First-principles data

r2SCAN meta-GGA run on Mn substituting for Al at the coincidence interface of NiAl(110) with N-terminated wurtzite AlN(000-1), substituting on the most open Al site, one solute atom per 0.93 nm², matched at 8:11 surface cells, rotated by 12.4°, AlN strained by 3.7% and -2.7% (remark: not checked against measurements; an idealized interface, with no sites tried inside the AlN) finished: segregation energy from a substitutional site in bulk NiAl (negative if bound) = 0.00 eV
RPBE+D4 run on Cu_Al at the CSL interface between NiAl(110) and bilayer graphene, 1 solute atom/1.04 nm², supercell matching 9:20 surface cells, rotation θ = 30°, ε(graphene) = 0.8%, -1.2% (remark: not checked against measurements; an idealized interface, with no sites tried inside the graphene) finished: segregation energy from a substitutional site in bulk NiAl (negative if bound) (most stable site) = 0.18 eV